Simulation summary

## the aqueous equilibrium [Cu(H2O)4]⁺ + C3H3NS ⇌ [Cu(C3H3NS)(H2O)3]⁺ + H2O, ligand, in any protonation state: thiazole
DLPNO-CCSD(T)/CBS//B3LYP-D4 plus ωB97M-V/SMD solvation with no outer waters results
remark: the same calculation in ωB97M-V/SMD missed its lab check; the method's mean absolute error on like measurements is 9.5 log units
binding constant expressed as log10 K at 25 °C: 3.8